Simulation summary

Task: estimate the r2SCAN+rVV10 result for a single Cl$_2$ molecule on suspended graphene with one H-terminated nanopore (ten atoms of two adjacent rings missing, one H on each of 8 rim atoms) (in the physisorbed state) (remark: the molecule can also react with the sheet).
Answer: Cl-Cl bond length in the molecule 2.080 Å, largest displacement of an atom of the sheet 0.82 Å and net spin moment 0.00 μB

Q: What does r2SCAN+rVV10 give for a free-standing h-BN monolayer with one Cl$_2$ molecule on it and a four-atom pore (one N and its three neighbours removed) whose 6 edge atoms are replaced by O (in the physisorbed state)?
A: The Cl-Cl bond length in the molecule is 1.985 Å, the largest displacement of an atom of the sheet is 0.07 Å and the net spin moment is 0.00 μB.